KSnS$_2$ (No. 166) by r²SCAN, from the optical spectrum => plasma frequency of the Drude term 2.61 eV
BaMn$_2$Te$_6$ (No. 139) by r²SCAN+rVV10, from the optical spectrum => plasma frequency of the Drude term 5.62 eV
Cd$_2$B$_9$N$_9$ (No. 174) by r²SCAN, from the optical spectrum => plasma frequency of the Drude term 2.99 eV
Ta$_3$SeS$_8$ (No. 11) by r²SCAN, from the optical spectrum => plasma frequency of the Drude term 2.07 eV
AgAl (No. 187) by r²SCAN, from the optical spectrum => plasma frequency of the Drude term 6.70 eV
La$_4$BiPdSe$_3$ (No. 160) by r²SCAN+rVV10, from the optical spectrum => plasma frequency of the Drude term 3.62 eV
CuAl$_4$ (No. 65) by r²SCAN, from the optical spectrum => plasma frequency of the Drude term 8.46 eV
Li$_7$MgTe$_2$ (No. 160) by r²SCAN+rVV10, from the optical spectrum => plasma frequency of the Drude term 2.64 eV